Computed values

r2SCAN (Freysoldt) gives fourfold-coordinated vacancy adjacent to La in HfO2 at Δμ(O) = −3 eV a trap depth of the first electron of 1.83 eV and a correlation energy (U) of 0.667 eV.